DFT results

Mn4SiO10 (P-421m) by r²SCAN+U -> largest altermagnetic splitting between spin-up and spin-down bands 0.25 eV, average altermagnetic spin splitting 0.035 eV, energy gain of the most stable altermagnetic configuration over the lowest non-altermagnetic one 2.4 meV per magnetic atom
monoclinic NiCuNa2F6 (P21/c) by r²SCAN -> largest altermagnetic splitting between spin-up and spin-down bands 0.14 eV, average altermagnetic spin splitting 0.017 eV, energy gain of the most stable altermagnetic configuration over the lowest non-altermagnetic one 2.0 meV per magnetic atom
FeMo2O4 (I41/amd) by r²SCAN+U -> largest altermagnetic splitting between spin-up and spin-down bands 0.39 eV, average altermagnetic spin splitting 0.038 eV, energy gain of the most stable altermagnetic configuration over the lowest non-altermagnetic one 1.7 meV per magnetic atom
orthorhombic VGaF3 (Imma) by r²SCAN+U -> largest altermagnetic splitting between spin-up and spin-down bands 0.05 eV, average altermagnetic spin splitting 0.007 eV, energy gain of the most stable altermagnetic configuration over the lowest non-altermagnetic one 5.6 meV per magnetic atom
tetragonal V4AlGaO8 (I-4m2) by r²SCAN+U -> largest altermagnetic splitting between spin-up and spin-down bands 0.33 eV, average altermagnetic spin splitting 0.054 eV, energy gain of the most stable altermagnetic configuration over the lowest non-altermagnetic one 17.4 meV per magnetic atom
Cu3ZnBeO5 (P42mc) by r²SCAN+U -> largest altermagnetic splitting between spin-up and spin-down bands 0.88 eV, average altermagnetic spin splitting 0.303 eV, energy gain of the most stable altermagnetic configuration over the lowest non-altermagnetic one 0.6 meV per magnetic atom
rhombohedral CuLaO3 by r²SCAN+U -> largest altermagnetic splitting between spin-up and spin-down bands 0.17 eV, average altermagnetic spin splitting 0.031 eV, energy gain of the most stable altermagnetic configuration over the lowest non-altermagnetic one 130.0 meV per magnetic atom
orthorhombic calcium manganese oxide (Pnma) by r²SCAN -> largest altermagnetic splitting between spin-up and spin-down bands 0.14 eV, average altermagnetic spin splitting 0.019 eV, energy gain of the most stable altermagnetic configuration over the lowest non-altermagnetic one 1.3 meV per magnetic atom
tetragonal Fe2O5P (I41/amd) by r²SCAN+U -> largest altermagnetic splitting between spin-up and spin-down bands 0.66 eV, average altermagnetic spin splitting 0.236 eV, energy gain of the most stable altermagnetic configuration over the lowest non-altermagnetic one 12.9 meV per magnetic atom
Na2CoO3 (Cmc21) by r²SCAN+U -> largest altermagnetic splitting between spin-up and spin-down bands 0.15 eV, average altermagnetic spin splitting 0.031 eV, energy gain of the most stable altermagnetic configuration over the lowest non-altermagnetic one 0.0 meV per magnetic atom
Y2Cu2O5 (Pna21) by r²SCAN+U -> largest altermagnetic splitting between spin-up and spin-down bands 0.07 eV, average altermagnetic spin splitting 0.008 eV, energy gain of the most stable altermagnetic configuration over the lowest non-altermagnetic one 0.2 meV per magnetic atom
tetragonal BeCuO2 (P-4m2) by r²SCAN+U -> largest altermagnetic splitting between spin-up and spin-down bands 0.90 eV, average altermagnetic spin splitting 0.404 eV, energy gain of the most stable altermagnetic configuration over the lowest non-altermagnetic one 0.4 meV per magnetic atom